| Compound | Space group | System | Theory | Remark | Result |
|---|---|---|---|---|---|
| In6AlAs6P | R3m | - | SevenNet-l3i5 (machine-learned potential) | without LO-TO splitting | highest optical phonon frequency at Γ 409 cm⁻¹ |
| Ti4O5 | I4/m | +2% biaxial strain in the (100) plane, other dimensions held | r2SCAN | - | electronic density of states near the Fermi level (within about 0.2 eV) 0.469 states/eV per atom; E_strained − E_unstrained 13.06 meV per atom; direction-averaged in-plane stress σip (positive for tension) 9.899 GPa |